When In2GaAl3As6 (space group No. 8) is calculated with HSE06@PBE, the calculated VBM–CBM gap is 1.15 eV.

We ran PBE on InGaO3 (space group No. 8) (+3.6% biaxial strain in the (001) plane) and found that its calculated VBM–CBM gap is 0.99 eV. Experimentally, unstrained InGaO3 (β-Ga2O3 type, C2/m) has a band gap of 3.3 eV (approximate).

When TaVO4 (space group No. 14) (on the lattice of TaNbO4) is calculated with PBEsol, the calculated VBM–CBM gap is 0.00 eV.

We ran revPBE+D3(BJ) on PbCdSSe (space group No. 160) (at 2 GPa) and found that its calculated VBM–CBM gap is 0.58 eV.

We ran r²SCAN+D3(BJ) on PbGeAs2 (space group No. 160) and found that its calculated VBM–CBM gap is 0.00 eV.

When CdZn2O3 (space group No. 146) (at 5 GPa) is calculated with LAK, the calculated VBM–CBM gap is 0.83 eV.

When InGaAlSb3 (space group Imm2) (+2% biaxial strain in the (100) plane) is calculated with PBE, the calculated VBM–CBM gap is 0.00 eV.

We ran HSE06@PBE on zinc-blende AlAs (space group F-43m) and found that its calculated VBM–CBM gap is 2.09 eV. Measurements on it find a band gap of 2.17 eV (indirect, approximate).

When GeSi8C3 (space group No. 8) is calculated with rev-vdW-DF2, the calculated VBM–CBM gap is 0.00 eV.

When ordered MoSe0.5Te1.5 (space group No. 156) is calculated with PBE, the calculated VBM–CBM gap is 0.58 eV.

When Ga3Al3P5As (space group No. 25) (-1% uniaxial strain along [100]) is calculated with HSE06@PBE, the calculated VBM–CBM gap is 2.04 eV.

When BaAl2PbO6 (space group No. 123) is calculated with PBE, the calculated VBM–CBM gap is 0.00 eV.

We ran HSE03 on Mg2CdZnO4 (space group No. 123) and found that its calculated VBM–CBM gap is 1.61 eV.

When WSnS2Se2 (space group P3m1) is calculated with LDA, the calculated VBM–CBM gap is 0.00 eV.

When Pb2ZnS2Te (space group No. 107) (on the lattice of Pb2SnS2Te) is calculated with PBEsol+SOC, the calculated VBM–CBM gap is 0.00 eV.

We ran PBE on MnOsPtGa (space group No. 160) (+4.5% uniaxial strain along [0001], other dimensions held) and found that its calculated VBM–CBM gap is 0.00 eV.